* reaction AlH(dmap)* → Al(dmap)* + H* on Al-terminated NiAl(100), dmap: 1-dimethylamino-2-propoxide: harmonic transition-state theory on optB88-vdW//rev-vdW-DF2 (remark: the same calculation in rev-vdW-DF2 missed its lab check on barriers) base-10 logarithm of the forward reaction rate constant in s⁻¹ at 200 °C 9.7, base-10 logarithm of the forward reaction rate constant in s⁻¹ at 300 °C 10.4, base-10 logarithm of the forward reaction rate constant in s⁻¹ at 400 °C 10.9, log10 kb (s⁻¹ per site, unit coverages) at 300 °C 9.4
* reaction Sc(acac)2* → Sc(CH3C(O)CHC(CH2)O)(acac)* + H* on Sc/Si-terminated ScSi(010) (axes c < a < b), acac: acetylacetonate: RPBE//rev-vdW-DF2 reaction barrier measured from the adsorbed reactant 0.89 eV
* HfO2 (space group Pca21), F on O's site next to Sr on Hf's site, charge 0, spin 1/2, on the O site with 3 Hf at a mean 2.10 Å, about C1 symmetry, nucleus: Hf with 7 O at 2.01 to 2.33 Å, 2.08 Å from the atom with the most spin: HSE06 hybrid DFT (remark: this charge is never the stable one; the electron may be partly the host's own; the isotropic part lacks core polarization) ¹⁷⁷Hf principal hyperfine coupling constant (smallest in magnitude) -23.2 MHz, ¹⁷⁷Hf principal hyperfine coupling constant (middle by magnitude) -23.8 MHz, ¹⁷⁷Hf principal hyperfine coupling constant (largest in magnitude) -26.4 MHz
* gallium aluminum antimonide (GaAlSb2) (space group P-4m2, No. 115), Fe incorporated on the Al sublattice (FeAl), ordered phase of the alloy: HSE06 hybrid DFT (remark: spin-orbit coupling matters here, and is left out; less sure for a partly filled d or f shell; this method missed its lab check) (0/1−) charge transition level above the VBM 0.12 eV, (0/1−) charge transition level below the CBM 0.97 eV
* fully passivated Si(100)-2×1 with one OH on each dimer atom along one side of the row and one H on each along the other, band of the C-C stretch of CH3 bonded to C (mixed with the rock of CH3 bonded to C; the higher in wavenumber of 2 such; 2 modes per cell) at the reacting site after the step O-H* + Hf(NEtMe)4 → O-Hf(NEtMe)3* + HNEtMe, cell covering 1.2 square nanometres: GGA-PBEsol (remark: the product may have lower forms) intensity-weighted mean harmonic frequency 1048 cm^-1
* Zn on Hf's site near the interface of amorphous HfO2 on amorphous In3GaZn2O8, 0.1 Å into the amorphous In3GaZn2O8 from interface 1, at a site bonded to 6 O: HSE06 hybrid DFT (remark: one site in one model; a metastable level; the glass itself may hold the carrier; involves a charge at which the stack's own anions bond to each other; this method missed its lab check) 0/-1 trap level above the valence band edge of amorphous In3GaZn2O8 1.83 eV, CTL (0/-1) depth below the a-In3GaZn2O8 CBM 0.43 eV, 0/-1 trap level above the valence band edge of amorphous HfO2 2.25 eV, CTL (0/-1) depth below the a-HfO2 CBM 3.31 eV
* amorphous oxide of In and Ga in the atomic ratio 1:5, H atom (neighbours Ga at 1.72 Å (which has 3 O), In at 1.96 Å (5 O); nearest O at 2.59 and 2.69 Å) at an O vacancy holding one H (charge -1; as H on metal; the missing O was bonded to 1 In and 2 Ga; nearest metals In at 1.9 Å, Ga at 2.0 Å, Ga at 2.8 Å, Ga at 3.5 Å and Ga at 3.6 Å): LAK on r2SCAN geometries (remark: such values missed their lab check, which had only other elements; a learned potential made the glass; it may ionize in a larger cell; metals trap two of the electrons, and in HSE06 such forms are almost never as stable as charge +1) C_Q(²H) 0.072 MHz, EFG asymmetry parameter η 0.09
* GaN (space group P63mc) doped with 2.7×10²¹ cm⁻³ In (6.25% of the Ga sublattice), periodic neutral impurities, r2SCAN lattice of the undoped host, spin-orbit coupling neglected: TASK on r2SCAN geometries (remark: not checked against measurements) shift of the lowest VBM sublevel (doped − undoped) -0.428 eV, spectral weight of the lowest sublevel of the split valence band edge 7 %, energy of the second-lowest VBM-derived level in the doped crystal relative to the undoped VBM 0.072 eV, spectral weight in the next-to-lowest level arising from valence band edge splitting 90 %
* quartz (silica) (space group P3_221, No. 154), S–Sn complex (SO–SnSi), charge +1, spin 1/2, about C1 symmetry, nucleus: O with 1 Si at 1.62 Å and 1 Sn at 1.91 Å, 3.04 Å from the atom with the most spin: HSE06 hybrid DFT ¹⁷O A-tensor eigenvalue of smallest magnitude -2.29 MHz, ¹⁷O A-tensor eigenvalue of intermediate magnitude -2.86 MHz, ¹⁷O principal hyperfine coupling constant (largest in magnitude) -17.0 MHz, core spin-polarisation contribution to A_iso(¹⁷O) 3.51 MHz
* surface reaction SiH2I2* → SiH2I* + I* on the (100) face of δ-Ni2Si (lattice axes ordered b < a < c) with Ni termination and 22.9 preadsorbed Ni per nm², 1.05 nm² of surface per periodic cell: harmonic transition-state theory on optB88-vdW//rev-vdW-DF2 (remark: the same calculation in rev-vdW-DF2 missed its lab check on clean surfaces' barriers; the saddle is mainly another motion than the bond's breaking; further bonds break past the saddle) common logarithm of the reaction probability per molecule striking the surface from the gas at 300 °C 0.0
* precursor complex in the gas-phase ligand metathesis of SiH2I2 with Al(CH3)2Cl giving SiHClI2 and AlH(CH3)2, spin multiplicity 1: ωB97X-D3(BJ) ΔS(298 K, 1 bar) relative to separated reactants -164.5 J/(mol K), I–Al distance for the extra bond between the two reactants 2.85 Å, Mayer bond order (MBO) of the additional I–Al bond linking the reactants 0.34, Hirshfeld charge of the first reactant fragment 0.21 e
* diffusion of the interstitial F in bulk C54 TiSi2: RPBE (remark: the same calculation in r2SCAN missed its lab check; some host atoms leave their sites in the lowest form) migration energy 0.27 eV
* amorphous oxide of In and Ga in the atomic ratio 2:1, O atom (neighbours Ga at 1.87 Å (which has 4 O), Ga at 1.92 Å (5 O), In at 2.10 Å (6 O); 2.48 Å from the defect) at an O vacancy (charge +2; the missing O was bonded to 1 In and 2 Ga; nearest metals Ga at 2.1 Å, In at 2.2 Å, Ga at 2.6 Å, Ga at 2.8 Å and In at 3.6 Å), 1 eV line broadening, absolute energy scale set by the measured peak of ZnO: r2SCAN with half a core hole (remark: such values missed their lab check; a learned potential made the glass; includes a lasting rearrangement of the glass) leading-edge position of the O K-edge XAS at σ_abs = 0.25 Mb 532.18 eV, intensity-weighted mean energy of the O K-edge absorption (528–548 eV) 539.06 eV, X-ray absorption peak energy Ep (O K edge, 1st of 4 peaks) 534.6 eV, O K-edge XAS peak position (peak 2 of 4) 538.7 eV, O K-edge XANES peak position (peak 3 of 4) 542.0 eV, X-ray absorption peak energy Ep (O K edge, 4th of 4 peaks) 547.1 eV
* reactant complex of the gas-phase ligand exchange Cu(P(CH3)3)(acac) + Si2H6 → CuH(P(CH3)3) + CH3C(O)CHC(CH3)OSiH2SiH3, singlet; acac: acetylacetonate: ωB97X-D3(BJ) separation of the silicon and oxygen atoms between which the reaction forms a bond 2.91 Å, MBO(Si–O) for the bond formed during the reaction 0.00
* NH-decorated O vacancy near the interface of amorphous HfO2 on a WS2 monolayer, in the amorphous HfO2, 1.1 Å away from interface 1: HSE06+D3(BJ) (remark: one site in one model; a metastable level; this method missed its lab check) ε(+1/0) − E_VBM (monolayer WS2) 0.37 eV
* hydroxylated monoclinic ZrO2(001) slab with 7.5 bridging OH per square nanometre, etch step *Zr + *OH + HF(g) + NH3(g) → *Zr-F + H2O(g) + NH3(g) (HF turning OH into H2O, with NH3 as the proton's relay), computational cell spanning 1.07 nm² in the surface plane: r2SCAN+rVV10 (remark: not checked against measurements; the product is barely a minimum) energy change on forming the adsorbed products from the separated reactants -1.64 eV
* Si2N2O in non-crystalline form, reaction Si-N + H2S → Si-SH + H-N of one molecule with one Si-N bond, one representative scissile bond of 1.69 Å making angles of 121° and 139° at N, first shells: 3 N and 1 O around the attacked Si, 3 Si around the leaving N: r2SCAN+rVV10 (remark: not checked against measurements; a learned potential made the glass; other bonds change too) energy of the unreacted molecule adjacent to the bond vs. the isolated molecule and guest-free glass 2.82 eV
* P-3m1 hexagonal La2O3 (01-11) film, free-standing, 6 cation layers, 1 × (O → 2 Cl) on every face per 55 Å² cell, 2×1 surface cell, indices w.r.t. the 3.9 × 3.9 × 6.1 Å cell: r2SCAN+rVV10 (remark: not checked against measurements) effective coordination number in cation layer 1 from the surface, averaged over both faces 5.5, effective coordination number in cation layer 2 from the surface, averaged over both faces 5.9, effective coordination number in cation layer 3 from the surface, averaged over both faces 5.9
* amorphous In-Ga-Zn-O (In:Ga:Zn = 3:1:1), In atom (bonded to 6 O; 3.69 Å from the defect) at interstitial H (charge -1; as a hydroxyl; nearest metals In at 2.4 Å, In at 2.7 Å, In at 2.7 Å, In at 3.0 Å and Ga at 3.2 Å): HSE06 on r2SCAN geometries (remark: such values missed their lab check, which had only other elements; a learned potential made the glass; the structure isn't a minimum in HSE06; it may ionize in a larger cell; metals trap two of the electrons, and in HSE06 such forms are almost never as stable as charge +1) nuclear quadrupole interaction constant C_Q(¹¹⁵In) 291 MHz
* P63mc 4H-SiC with 2.78% Ti occupancy of the Si sublattice (1.3×10²¹ cm⁻³), ordered array of neutral impurities on quasi-cubic (k) sites, 4 nearest-neighbor C, pure host's r2SCAN lattice, local symmetry 3m, spin-orbit coupling neglected: HSE06 on r2SCAN geometries (remark: not checked against measurements) calculated band gap Eg of the undoped host 3.137 eV
* c-indium oxide, Ir incorporated on the In sublattice (IrIn), charge +3, spin 3/2, on the In site with 6 O at a mean 2.18 Å, about S6 symmetry, nucleus: In with 6 O at 2.09 to 2.38 Å, 3.4 Å from the atom with the most spin, mean of 6 alike: r2SCAN on HSE06 geometries (remark: the sign means little, as η is near 1) ¹¹⁵In nuclear quadrupole coupling constant 194 MHz
* pre-reaction complex of the gas-phase protolysis RhF6 + HN(CH3)2 → Rh(N(CH3)2)F5 + HF, quartet PES: PW6B95-D3(BJ)//ωB97X-D3(BJ) (remark: not checked against measurements) enthalpy change from the free reactants at 298 K -262.3 kJ mol⁻¹
* 3C-silicon carbide (space group F-43m, No. 216), Al–P complex (AlSi–PSi), 3C polytype, charge state 0, point group Cs: HSE06 at r2SCAN's lattice interatomic distance d_P–C from the defect P, averaged over 4 adjacent C atoms 1.815 Å
* reaction TaF5* → TaF4* + F* on Al-terminated Al3Ta(110) precovered with 7.2 CH3 per nm², 1.4 nm² of surface per periodic cell: optB88-vdW//rev-vdW-DF2 (remark: the same calculation in rev-vdW-DF2 missed its lab check on clean surfaces' barriers; the layer has a lower arrangement that the search missed; the saddle has no imaginary mode on a rigid slab; the layer rearranges into a lower form than its reference; any barrier to entering the layer is left out) apparent activation barrier, referenced to the gas-phase reactant -0.24 eV